First-principles data

With MACE-MPA-0 (machine-learned potential), we obtain for a neutral Sn-on-Ti antisite in TiSnS2Se2 in P3m1 (24-atom cell, from the pure elements) (remark: doubtful: it includes the strain energy of another functional's geometry) an energy of formation of 2.81 eV.
With DFT (PBEsol), we obtain for a neutral interstitial H atom (H(i)) in O3-type sodium cobalt oxide (28-atom cell, from the pure elements) an energy of formation of 1.49 eV.
With PBE+D3(BJ), we obtain for a neutral vacancy on the Se sublattice (V(Se)) (site 1 of 3) in aluminium selenide (Al2Se3) in Cc (30-atom cell, Al-rich) (remark: doubtful: it includes the strain energy of another functional's geometry) an energy of formation of 0.83 eV.
Calculations on a neutral vacancy on the Ge sublattice (V(Ge)) (next to 4 Ge) in Ge1 Si1 in P-3m1 (under -1.2% of biaxial strain in the (0001) plane, 32-atom cell, Si-rich) with DFT (LDA) (remark: doubtful: it includes the strain energy of another functional's geometry) yield an energy of formation of 2.62 eV.
Calculations on a neutral interstitial H atom (H(i)) in B8 Nb1 Ta1 Ti2 in Pmmm (24-atom cell, from the pure elements) with PET-OMAD-S (machine-learned potential) yield an energy of formation of 1.38 eV.
Calculations on a neutral vacancy on the Ni sublattice (V(Ni)) in Co1 Ni1 Si4 in R-3m (24-atom cell, from the pure elements) with DFT (PBEsol) yield an energy of formation of 2.84 eV.
Calculations on a neutral vacancy on the Pt sublattice (V(Pt)) in Al1 Mo6 Pt1 in Pm-3 (32-atom cell, from the pure elements) with DFT (PBE) yield an energy of formation of 4.17 eV.
Calculations on a neutral Ge antisite on the Si site (Ge(Si)) (site 3 of 5) in Ge3 Si5 in P3m1 (32-atom cell, Si-rich) with DFT (LDA) yield an energy of formation of -0.10 eV.
With PBEsol+D3(BJ), we obtain for a neutral vacancy on the Te sublattice (V(Te)) (site 3 of 4) in a sheet of Bi1 Sb1 Se1 Te2 (20-atom cell, from the pure elements) (remark: doubtful: it includes the strain energy of another functional's geometry) an energy of formation of 1.68 eV.
Calculations on a neutral interstitial Cu atom (Cu(i)) in indium disilicate (In2Si2O7) in C2/m (33-atom cell, from the pure elements) with DFT (PBEsol) yield an energy of formation of 3.33 eV.
With DFT (r2SCAN), we obtain for a neutral interstitial H atom (H(i)) in B1 Na1 Pt3 in P6/mmm (30-atom cell, from the pure elements) an energy of formation of 0.19 eV.
Calculations on a neutral vacancy on the O sublattice (V(O)) (site 4 of 6) in Hf1 O8 Zr3 in Amm2 (24-atom cell, from the pure elements) with DFT (PBEsol) yield an energy of formation of 6.04 eV.
With DFT (PBE), we obtain for a neutral vacancy on the Ga sublattice (V(Ga)) in Ag1 Be1 Ga1 S3 in P-1 (36-atom cell, from the pure elements) (remark: doubtful: it includes the strain energy of another functional's geometry) an energy of formation of 2.93 eV.
With PW91, we obtain for a neutral Co vacancy in CoF2 in P42/mnm (under -1.6% of biaxial strain in the (001) plane, 24-atom cell, F-rich) (remark: doubtful: it includes the strain energy of another functional's geometry) an energy of formation of -4.49 eV.
Calculations on a neutral Te vacancy (site 4 of 4) in PbCd2SeTe2 in Cm (36-atom cell, from the pure elements) with SCAN (remark: doubtful: it includes the strain energy of another functional's geometry) yield an energy of formation of 2.28 eV.
Calculations on a neutral Rh vacancy in RhO2 in P42/mnm (24-atom cell, O-rich) with DFT (PBEsol) yield an energy of formation of 2.30 eV.
With DFT (PBE), we obtain for a neutral vacancy on the Ge sublattice (V(Ge)) (next to 3 S and 3 Se) in Ge3 S1 Se3 Sn1 in R3m (32-atom cell, from the pure elements) an energy of formation of 0.54 eV.
With DFT (PBEsol), we obtain for a neutral vacancy on the O sublattice (V(O)) (next to 1 Si) in O8 Si1 Sn3 in C2/m (36-atom cell, from the pure elements) (remark: doubtful: it includes the strain energy of another functional's geometry) an energy of formation of 3.69 eV.
With DFT (PBE), we obtain for a neutral Cu antisite on the In site (Cu(In)) in copper indium diselenide (CuInSe2) in P3m1 (36-atom cell, from the pure elements) an energy of formation of 0.23 eV.
Calculations on a neutral S self-interstitial (S(i)) in Bi1 Cl2 Cu1 S1 in Cmcm (30-atom cell, from the pure elements) with MACE-MPA-0 (machine-learned potential) (remark: doubtful: it includes the strain energy of another functional's geometry) yield an energy of formation of 1.66 eV.
With DFT (PBE), we obtain for a neutral vacancy on the In sublattice (V(In)) (site 2 of 2) in Ga1 In1 N2 in P3m1 (32-atom cell, from the pure elements) (remark: doubtful: it includes the strain energy of another functional's geometry) an energy of formation of 5.08 eV.
With MACE-MPA-0 (machine-learned potential), we obtain for a neutral vacancy on the Te sublattice (V(Te)) (site 2 of 3) in Se1 Te1 Zn2 in P3m1 (36-atom cell, from the pure elements) an energy of formation of 2.90 eV.
With SevenNet-0 (machine-learned potential), we obtain for a neutral interstitial Li atom (Li(i)) in magnesium silicon arsenide (MgSiAs2) in R-3m (52-atom cell, from the pure elements) an energy of formation of 0.31 eV.
Calculations on a neutral Cd self-interstitial (Cd(i)) in Cd1 O3 Zn2 in Cmc21 (24-atom cell, from the pure elements) with AM05 (remark: doubtful: it includes the strain energy of another functional's geometry) yield an energy of formation of 3.39 eV.